## thallium perrhenate (TlReO4) (Cmc2_1)
r²SCAN results
net moment: 0.00 μB/atom

## hafnium disulfide (HfS2) (I4_1/amd)
r²SCAN+rVV10 results
net moment: 0.00 μB/atom

## 2H-cadmium iodide
r²SCAN+D4 results
net moment: 0.00 μB/atom

## Pd3HgPbSe2 (R-3m)
r²SCAN results
net moment: 0.00 μB/atom

## sodium thiocyanate (NaSCN) (Pca2_1)
GGA-PBEsol results
net moment: 0.00 μB/atom

## Al3Ge5Si2As2 (P-4m2)
r²SCAN results
net moment: 0.00 μB/atom

## RhP (Pnma)
r²SCAN results
net moment: 0.00 μB/atom

## La2Ir3Ge (R-3m)
GGA-PBE results
net moment: 0.00 μB/atom

## KNaTe2 (P6_3/mmc)
r²SCAN+rVV10 results
net moment: 0.00 μB/atom

## K2BeZnAs2 (Pmmn)
r²SCAN+rVV10 results
net moment: 0.00 μB/atom

## ThPS (Imma)
r²SCAN results
net moment: 0.00 μB/atom

## CsPbClF2 (I4mm)
r²SCAN+rVV10 results
net moment: 0.00 μB/atom

## actinium oxide (Ac2O3) (P-3m1)
r²SCAN+rVV10 results
net moment: 0.00 μB/atom

## lithium peroxide (Li2O2) (C2/m)
r²SCAN results
net moment: 0.00 μB/atom

## TcRhSi2 (P2_1)
GGA-PBE results
net moment: 0.00 μB/atom

## Sm3CuSnS7 (P6_3)
r²SCAN results
remark: 4f moments left out
net moment: 0.00 μB/atom